At the DFT (r2SCAN) level, Cs1 F6 Ir1 Tl1 in P312, #149 shows a Bader partial charge averaged over Cs sites of 0.95 e, a Bader partial charge averaged over Tl sites of 0.90 e, a Bader partial charge averaged over Ir sites of 2.15 e and a Bader partial charge averaged over F sites of -0.67 e. At the r²SCAN with HSE06 band edges level, F on the O site in barium tungstate-II (site 4e at 0.14 0.75 0.71) (remark: further charges may be stable) shows a (1+/0) level's depth below the conduction band minimum of 1.19 eV. According to r²SCAN+rVV10 shifted to the HSE06 gap, Li2OsBr6 in P-31m has a photon energy at which the direct absorption coefficient reaches 10 μm⁻¹ of 2.42 eV. According to DFT (r2SCAN), ordered CuAlTe0.5S1.5 in C2, #5 (remark: signs depend on the cell's orientation) has a r22 (ionic) of 0.05 pm/V, a r63 (ionic) of 0.60 pm/V, a r52 (ionic) of 0.35 pm/V, a r43 (ionic) of 0.66 pm/V, a r61 (ionic) of -0.18 pm/V and a r41 (ionic) of 0.25 pm/V.